LiFeCl4 [I-4], (100) surface, d_slab = 11.1 Å
functional: HSE06
CBM depth below vacuum: 5.71 eV